Task: estimate the HSE06 result for rhombohedral C3N6Sc2 (space group R-3c).
Answer: calculated band-gap energy 4.65 eV

Q: What does r2SCAN+rVV10 give for SrAu2Sb2 (space group P21/m)?
A: The modulus of elasticity in shear is 19 GPa and the Young modulus is 52 GPa.

Q: What does GW (G0W0 from HSE06) give for monoclinic lanthanum arsenide (LaAs2) (space group P2_1/c) (start: HSE06)?
A: The calculated band-gap energy is 0.57 eV.

Q: What does Boltzmann equation in PET-MAD, on a structure that the potential relaxed and DFT didn't give for orthorhombic Ge3O8Si (space group Cmmm) (temperature: 300)?
A: The mean phonon thermal conductivity κph at 300 K from the Peierls-Boltzmann equation with a learned interatomic potential is 39.14 W/(m·K), the lattice thermal conductivity (LTC) along the highest-LTC direction, MLFF-based BTE, 300 K is 48.88 W/(m·K), the lowest principal lattice thermal conductivity (LTC) at 300 K from a phonon BTE calculation with a machine learning potential (MLP) is 33.29 W/(m·K), the lattice thermal conductivity anisotropy ratio κ_max/κ_min at 300 K (BTE, machine-learned potential) is 1.47, the MLIP-BTE average κ_lat at 300 K with no isotope scattering is 41.10 W/(m·K) and the phonon ⟨Γ/ω⟩ at 300 K (MLIP, BTE) is 0.78 %.